Simulation summary

compound, system, method, remark, result
4H-SiC, "Ti-Cl pair (Ti_{Si}–Cl_{C}), 4H polytype, charge +1, spin 1, on the quasi-cubic site of C and the quasi-cubic site of Si, about Cs symmetry, nucleus: C with 4 Si at 1.87 to 1.89 Å, 5.98 Å from the atom with the most spin", PBEsol on HSE06 geometries, the ground state is unsure, isotropic HFCC for ¹³C 14.1 MHz; b(¹³C) (where A∥ = a + 2b) 0.60 MHz; spin density integrated over the atom's Voronoi cell 0.025 electrons
diamond (C), "substitutional Ir dopant (Ir_{C}), charge 0, spin 1/2, about C3v symmetry, nucleus: C with 4 C at 1.49 to 1.56 Å, 2.69 Å from the atom with the most spin, mean of 3 alike", r2SCAN on HSE06 geometries, in a test radical the isotropic part was over 25% off the all-electron value, isotropic HFCC for ¹³C 14.7 MHz; b(¹³C) (where A∥ = a + 2b) 1.67 MHz